formula  space group  functional  remark  stiffness matrix element C44 [GPa]  ν_VRH  aggregate compressional wave velocity VP [km/s]  polycrystalline transverse sound velocity [km/s]  θD^el [K]
Co1 Li2 Mg1 N2  R3m, No. 160  PET-OMat-S (machine-learned potential)  not the ground state  96.19  0.211  7.567  4.579  706.7
Ag3 Al1 Pd4  I4/mmm, No. 139  MACE-MPA-0 (machine-learned potential)  -  66.08  0.358  4.164  1.956  259.4
Ti2Ir3Ru3  P-3m1  MACE-MPA-0 (machine-learned potential)  -  75.39  0.335  5.298  2.641  363.4
Ni4CuAl3  P4/mmm  PET-OMat-S (machine-learned potential)  -  121.8  0.375  5.774  2.586  381.6